First-principles data

Task: estimate the HSE12s+SOC result for hexagonal TaGe [P$\bar{6}$m2, No. 187].
Answer: volume 16.7 Å³/atom

Q: What does rVV10 give for Ca2Al2Se5 [P-3m1] (+1.5% biaxial strain in the (0001) plane, other dimensions held)?
A: The frequency of the lowest Γ-point optical mode (negative values denote imaginary frequencies) is 36.28 cm⁻¹.